Calculations on the band of the bend of CH bonded to two C and Ir (mixed with the C-C stretch of CH bonded to two C and Ir; skeletal bend at CH bonded to two C and Ir; the 5th highest in wavenumber of 6 such; one mode per cell) at the reacting site after the step Pt(MeCp)Me3 → Pt(MeCp)Me2* + Me* on bare Ir(111) surface (lateral cell size 1.0 nm²) with rev-vdW-DF2 (remark: such values missed their lab check in r2SCAN+rVV10; other bonds also changed, which the equation doesn't show; the product may have lower forms) yield a wave number (harmonic) of 700 1/cm.

Calculations on an unsupported 6-cation-layer Hf$_{0.5}$Zr$_{0.5}$O$_{2}$ (001) slab cleaved from the antipolar Pbca phase (indexed on a 10.0 × 5.2 × 5.1 Å cell, Hf and Zr in alternate planes, bare, doped with 1 Si for Hf per 53 Å² cell, dopants in the middle layers) with one-shot HSE06 on r²SCAN+rVV10 orbitals and geometries (remark: not checked against measurements) yield a Si solution energy E$_{sol}$ (α-cristobalite as source, monoclinic HfO$_{2}$ as by-product) of 2.290 eV per Si.

Calculations on a S atom occupying an O lattice site complexed with a Ga vacancy in β-Ga$_{2}$O$_{3}$ (with the Ga site 4-coordinated by O (⟨d⟩ = 1.84 Å) and the O site 3-coordinated by Ga (⟨d⟩ = 1.91 Å), net spin moment 0 μ_B at q = -1, 1 μ_B at q = -2, q = -1 metastable) with HISS (remark: the same atoms are lower as another defect; a lower electronic state was found; one charge is never the lowest (negative U); the host also self-traps holes; such values missed their lab check) yield a vertical transition energy for radiative hole capture, initial charge state -2 of 0.60 eV.

Calculations on a N(CH$_{3}$)$_{2}$ overlayer on the Al/Cu-terminated η2-CuAl(001) surface, indexed with b < c < a (simulation cell of 1.23 nm² in the surface plane) with rev-vdW-DF2 yield an eΦ at an adsorbate coverage of 0.8 per nm² of 3.70 eV, a mean Bader partial charge summed over each adsorbate, at 0.8 adsorbates per square nanometer of -0.88 e, an eΦ at an adsorbate coverage of 1.6 per nm² of 3.38 eV, a mean Bader partial charge summed over each adsorbate, at 1.6 adsorbates per square nanometer of -0.90 e, an eΦ at an adsorbate coverage of 5.7 per nm² of 3.90 eV and a mean Bader partial charge summed over each adsorbate, at 5.7 adsorbates per square nanometer of -0.74 e.

With LAK with a full core hole on r²SCAN geometries, we obtain for an O atom (of a hydroxyl; neighbours Ga at 2.05 Å (which has 6 O), In at 2.26 Å (5 O), In at 2.34 Å (6 O); H at 0.991 Å; 0.99 Å from the defect) at interstitial H (charge +1; as a hydroxyl; nearest metals Ga at 2.7 Å, In at 2.7 Å, In at 2.8 Å, In at 2.9 Å and In at 3.0 Å) in amorphous In-Ga-Zn oxide (In:Ga:Zn = 4:1:1) (1 eV broadening, energy scale calibrated to ZnO's measured peak) (remark: not checked against measurements; a learned potential made the glass; includes a lasting rearrangement of the glass) an O K-edge XANES peak height (absolute cross section, peak 1 of 4) of 0.97 Mb, an oxygen K-edge photoabsorption cross section at peak 2 of 4 of 1.08 Mb, an O K-edge XAS peak height (absolute cross section, 3rd of 4 peaks) of 0.89 Mb and a σ$_{abs}$ at the 4th of 4 O K-edge maxima of 0.81 Mb.

Calculations on an S vacancy with added Cl near the interface of amorphous SiO2 on monolayer MoS2 (1.5 Å into the monolayer MoS2 from interface 1) with HSE06+D3(BJ) (remark: one site in one model; not checked against measurements) yield a detachment energy of chlorine as a free atom, with the charge state staying at +1 of 5.08 eV, a detachment energy of chlorine as a free atom, with the charge state staying at 0 of 3.62 eV, an atomic Cl binding energy (positive if bound), E$_{F}$ at the VBM of single-layer MoS$_{2}$ of 5.02 eV and a binding energy of Cl relative to the free atom (positive = bound), Fermi energy at the gap centre of monolayer MoS$_{2}$ of 3.96 eV.

Calculations on Si diffusion via vacancies in PtAl$_{2}$ [No. 225] (occupying the Al lattice site, associated with a missing Al atom) with RPBE on r²SCAN geometries (remark: not checked against measurements) yield a binding energy of the solute–vacancy pair (positive values mean binding) of 0.11 eV.

Calculations on a Ga atom (neighbours O at 1.80, 1.82, 1.88 and 1.95 Å; nearest metal In at 2.98 Å; 2.46 Å from the defect) at interstitial H (charge +1; as a hydroxyl; nearest metals Ga at 2.5 Å, In at 2.6 Å, In at 2.7 Å, In at 2.8 Å and In at 2.8 Å) in a-In–Ga–Zn–O with cation ratio In:Ga:Zn = 3:2:1 with LAK ΔSCF on r²SCAN geometries (remark: not checked against measurements; a learned potential made the glass; without the cell's charged background, about 0.2 eV higher per unit of positive charge) yield a Ga 2p binding energy relative to the average for gallium in the defect-free film of 0.37 eV.

Calculations on a 4-atom Zn cluster on Si(100)-(2×1), with one H on each dimer atom (unreacted with the surface) with PBEsol (remark: the same calculation in r2SCAN+rVV10 missed its lab check) yield a ΔE(upright or heaped − flat-lying) of 0.12 eV.

Calculations on an ordered monolayer of the phosphonic acid C8H19O3P (R-PO(OH)2 → RPO3H* + ½ H2, R = octyl) on pristine Pt(111) (molecular coverage 4.28 nm⁻², 2 per periodic cell) with rev-vdW-DF2 (remark: this kind of calculation missed its lab check; such tilts were far too large; includes a rearrangement of the surface) yield an average tilt of the tails away from the perpendicular to the surface of 43.5 °.

Calculations on a Co interstitial in trigonal Te [No. 152] with r²SCAN+rVV10 yield a r$_{min}$(Co–Te), charge state q = +1 of 2.55 Å and a r$_{min}$(Co–Te), charge state q = 0 of 2.49 Å.

With PBEsol ΔSCF on r²SCAN+rVV10 geometries, we obtain for a surface N atom (bonded to H and Si, and to Si of the adsorbate; donating an H bond to N; level with the adsorbate-free surface's top heavy atom) beside the adsorbed product of the step N-Si(SiCl3)Cl2* + H → N-Si(SiCl3)Cl* + HCl (earlier: Si2Cl6 binds at N-H and loses Cl as HCl; SiCl3 = trichlorosilyl) on β-Si3N4(0001) with 6.0 NH2 and 6.0 NH per nm² (coverage 0.67 per nm²) (remark: its lab check passed, but had no case like this; the product may have lower forms) a N 1s binding energy (referenced to the vacuum level of the adsorbate-free surface, calibrated to one measured line) of 401.67 eV and a N 1s binding energy shift relative to the substrate peak of 1.12 eV.

Calculations on a Pt atom occupying an Al lattice site in alpha-Al$_{2}$O$_{3}$ [No. 167] (q = +2, S = 1/2, approximately C1 symmetry) with HSE06 yield a sum of Al atomic spin populations of 0.00 electrons, a sum of O atomic spin populations of 0.63 electrons and a sum of Pt atomic spin populations of 0.37 electrons.

With r²SCAN+rVV10, we obtain for the band of the O-H stretch of weakly hydrogen-bonded OH bonded to Mg and Si (one mode per cell) at the reacting site after the step Mg-O-H* + Hf(NMe2)4 → Mg-O-Hf(NMe2)3* + HNMe2 (earlier: MgCp2 binds at O-H and loses Cp as CpH, then H2O replaces the grafted group's Cp with OH, releasing CpH) on Q³ α-cristobalite SiO$_{2}$(101) surface (4.9 SiOH nm⁻²) (lateral cell size 1.6 nm²) (remark: such values missed their lab check in r2SCAN+rVV10; the product may have lower forms; rough for a hydrogen-bonded group) an anharmonic frequency (Morse estimate) of 3458 1/cm.

Calculations on a Sc atom occupying an Al lattice site complexed with a Ti atom occupying an Al lattice site in AlN (charge -1, spin 1, about Cs symmetry, nucleus: Al with 4 N at 1.84 to 1.90 Å, 3.16 Å from the atom with the most spin, mean of 2 alike) with HSE06 yield a ²⁷Al nuclear quadrupole coupling constant (NQCC) of -3.58 MHz, an electric field gradient asymmetry parameter of 0.57, a net spin within the atom's Voronoi cell of 0.006 electrons, a spin-up minus spin-down s occupation in the atom's PAW sphere of 0.001 electrons and a local p-channel spin population (PAW-sphere projection) of 0.002 electrons.

Calculations on a Mg atom occupying a Si lattice site complexed with a vanadium atom occupying a Si lattice site in 4H-SiC (4H polytype, charge +1, spin 1, on the hexagonal site of Si and the quasi-cubic site of Si, about Cs symmetry, nucleus: C with 3 Si at 1.84 to 1.86 Å and 1 Mg at 2.13 Å, with the most spin, mean of 2 alike) with r²SCAN on HSE06 geometries (remark: in a test radical the isotropic part was over 25% off the all-electron value) yield a ¹³C isotropic hyperfine parameter a$_{iso}$ of 29.7 MHz and an anisotropic ¹³C HFC A$_{aniso}$ (A∥ = A$_{iso}$ + 2A_aniso) of 20.1 MHz.